Computed values

A vanadium-on-titanium substitution in pre-perovskite PbTiO₃ [I4/m] (under the most favorable growth conditions for the defect) was studied in r2SCAN with HSE06 band edges, where its energy of formation for net charge +1 with the electron chemical potential at the VBM equals -1.76 eV, its energy of formation for net charge 0 with the electron chemical potential at the VBM equals 0.36 eV and its energy of formation for net charge -1 with the electron chemical potential at the VBM equals 3.26 eV.
Ag_Zn in kesterite Ag₂ZnSnS₄ (under the most favorable growth conditions for the defect) was studied in r2SCAN with HSE06 band edges (remark: further charges may be stable), where its energy of formation for net charge 0 with the electron chemical potential at the VBM equals 0.44 eV and its energy of formation for net charge -1 with the electron chemical potential at the VBM equals 1.12 eV.
Be_B in Mg₃BN₃ [P6₃/mmc] (under the most favorable growth conditions for the defect) was studied in r2SCAN with HSE06 band edges (remark: further charges may be stable), where its energy of formation for net charge 0 with the electron chemical potential at the VBM equals 1.76 eV and its energy of formation for net charge -1 with the electron chemical potential at the VBM equals 2.56 eV.
Within r2SCAN+rVV10 with HSE06 band edges, F_S in Janus SnSeS (under the most favorable growth conditions for the defect) (remark: further charges may be stable) is found to have an energy of formation for net charge +1 with the electron chemical potential at the VBM of -0.37 eV and an energy of formation for net charge -1 with the electron chemical potential at the VBM of 2.52 eV.
Tl_Se in Tl₂HfSe₃ [P2₁/m] (2e site at (0.45, 0.25, 0.29), most favorable growth conditions for the defect) was studied in r2SCAN+rVV10 with HSE06 band edges (remark: further charges may be stable), where its energy of formation for net charge +3 with the electron chemical potential at the VBM equals 1.06 eV, its energy of formation for net charge +2 with the electron chemical potential at the VBM equals 1.23 eV, its energy of formation for net charge +1 with the electron chemical potential at the VBM equals 1.67 eV, its energy of formation for net charge 0 with the electron chemical potential at the VBM equals 2.37 eV and its energy of formation for net charge -1 with the electron chemical potential at the VBM equals 3.02 eV.
F_O in CsOH·3H₂O [P2₁/c] (4e site at (0.3, 0.53, 0.11), most favorable growth conditions for the defect) was studied in r2SCAN+rVV10 with HSE06 band edges, where its energy of formation for net charge +1 with the electron chemical potential at the VBM equals -3.18 eV and its energy of formation for net charge -1 with the electron chemical potential at the VBM equals 6.06 eV.
Sb_Sn in BaSnS₃ [Pnma] (under the most favorable growth conditions for the defect) was studied in r2SCAN+rVV10 with HSE06 band edges, where its energy of formation for net charge +1 with the electron chemical potential at the VBM equals -0.56 eV.
Within r2SCAN with HSE06 band edges, F_O in δ-BiB₃O₆ (Wyck. 4a, frac. coords. 0.21 0.31 0.54, most defect-favoring growth limit) (remark: further charges may be stable) is found to have an energy of formation for net charge +1 with the electron chemical potential at the VBM of -2.53 eV and an energy of formation for net charge 0 with the electron chemical potential at the VBM of 1.66 eV.